DFT results

PBEsol predicts that a sheet of HgSbSe2S has a harmonic average of the effective mass of holes over crystal directions of 0.258 m0 and a mixing enthalpy ΔH_mix with respect to HgSbS3 and HgSbSe3 in the same 2D structure of 2.685 meV atom⁻¹.
LDA gives a neutral Ru vacancy defect (v_Ru) (site 2 of 2) in C1 Ge3 Ru4 in No. 146 (32-atom cell, from the pure elements) (remark: doubtful: it includes the strain energy of another functional's geometry) an E_form of 1.77 eV.
PBEsol gives a (11-20)-oriented Al3 Cu1 Ni1 surface in No. 164 (4.1 Å film) an E_vac − EF of 4.64 eV.
LDA predicts that O3 Sc2 in No. 148 (remark: doubtful: it includes the strain energy of another functional's geometry) has an enthalpy of formation of -3.85 eV atom⁻¹. Experimentally, O3 Sc2 (cubic, Ia-3) has a formation enthalpy of -1909 kJ/mol.